DFT results

r²SCAN+rVV10 with HSE06 band edges gives Cu on the Sb site in chalcostibite copper antimony disulfide [Pnma, #62] (remark: further charges may be stable) a N_unpaired (q = -1) of 1, a N_unpaired (q = -2) of 0.00 and a N_unpaired (q = -4) of 0.00. r²SCAN with HSE06 band edges predicts that Fe on Ti's site in rutile TiO2 [P42/mnm] (remark: further charges may be stable) has a N_unpaired (q = +1) of 3, a N_unpaired (q = 0) of 4, a N_unpaired (q = -1) of 5 and a N_unpaired (q = -2) of 4.